Ba8Bi10O27 (No. 148) / r2SCAN / Ba 5d partial density of states at the Fermi level per eV per Ba atom 0.003 / Bi 6s partial density of states at the Fermi level per eV per Bi atom 0.073 / Bi 6p partial density of states at the Fermi level per eV per Bi atom 0.020 / O 2p partial density of states at the Fermi level per eV per O atom 0.064
Ca5Cu4 (No. 14) / r2SCAN / Ca 3d partial density of states at the Fermi level per eV per Ca atom 0.43 / Cu 3d partial density of states at the Fermi level per eV per Cu atom 0.044
BaPt6B4 (No. 164) / r2SCAN / Ba 5d partial density of states at the Fermi level per eV per Ba atom 0.059 / Pt 5d partial density of states at the Fermi level per eV per Pt atom 0.27 / B 2p partial density of states at the Fermi level per eV per B atom 0.27
Ag3ScSb3Se8 (No. 166) / r2SCAN / Ag 4d partial density of states at the Fermi level per eV per Ag atom 0.12 / Sc 3d partial density of states at the Fermi level per eV per Sc atom 0.16 / Sb 5s partial density of states at the Fermi level per eV per Sb atom 0.18 / Sb 5p partial density of states at the Fermi level per eV per Sb atom 0.057 / Se 4p partial density of states at the Fermi level per eV per Se atom 0.30
Li2HfAl9 (No. 123) / r2SCAN / Hf 5d partial density of states at the Fermi level per eV per Hf atom 0.51 / Al 3p partial density of states at the Fermi level per eV per Al atom 0.23
Ag2Ga (No. 36) / r2SCAN / Ag 4d partial density of states at the Fermi level per eV per Ag atom 0.049 / Ga 4s partial density of states at the Fermi level per eV per Ga atom 0.083 / Ga 4p partial density of states at the Fermi level per eV per Ga atom 0.39
Sc3CSb (No. 65) / r2SCAN / Sc 3d partial density of states at the Fermi level per eV per Sc atom 0.72 / C 2p partial density of states at the Fermi level per eV per C atom 0.059 / Sb 5s partial density of states at the Fermi level per eV per Sb atom 0.009 / Sb 5p partial density of states at the Fermi level per eV per Sb atom 0.075
Zr4Co3Si (No. 6) / r2SCAN / Zr 4d partial density of states at the Fermi level per eV per Zr atom 0.56 / Co 3d partial density of states at the Fermi level per eV per Co atom 0.47 / Si 3p partial density of states at the Fermi level per eV per Si atom 0.27
UZrRh6 (No. 123) / r2SCAN / U 6d partial density of states at the Fermi level per eV per U atom 0.19 / U 5f partial density of states at the Fermi level per eV per U atom 0.57 / Zr 4d partial density of states at the Fermi level per eV per Zr atom 0.24 / Rh 4d partial density of states at the Fermi level per eV per Rh atom 0.64
Mg2MnRuAs2 (No. 72) / r2SCAN / Mn 3d partial density of states at the Fermi level per eV per Mn atom 0.20 / Ru 4d partial density of states at the Fermi level per eV per Ru atom 0.87 / As 4s partial density of states at the Fermi level per eV per As atom 0.015 / As 4p partial density of states at the Fermi level per eV per As atom 0.22
Mg2NiCu5 (No. 123) / r2SCAN / Ni 3d partial density of states at the Fermi level per eV per Ni atom 0.69 / Cu 3d partial density of states at the Fermi level per eV per Cu atom 0.088
Y2MgZn2 (No. 127) / r2SCAN / Y 4d partial density of states at the Fermi level per eV per Y atom 1.14 / Zn 3d partial density of states at the Fermi level per eV per Zn atom 0.012